First-principles data

* Ba2BiInS5 [Cmc21]: r2SCAN+rVV10 and r2SCAN elastic tensor component C44 21.3 GPa, elastic tensor component C55 36.8 GPa, elastic tensor component C66 26.1 GPa